{"compound": "amorphous oxide of Ga and Zn in the atomic ratio 1:1", "system": "O atom (bonded to 2 Ga and 1 Zn; 1.71 Å from the defect) at interstitial H (charge +1; as a hydroxyl; nearest metals Ga at 2.2 Å, Zn at 2.4 Å, Zn at 2.5 Å, Zn at 2.6 Å and Ga at 2.7 Å)", "method": "DFT-r2SCAN", "remark": "such values missed their lab check; a learned potential made the glass", "C_Q(¹⁷O) [MHz]": 4.25, "EFG asymmetry parameter η": 0.41}